Crystal; Space group; Method; Remark; Enthalpy of mixing ΔH_mix from the Imm2 end members Cd3Zn2Se4Te and Cd3Zn2S4Te [meV per atom]
Cd3Zn2Se2S2Te; Imm2; optB88-vdW; doubtful: it includes the strain energy of another functional's geometry; -0.765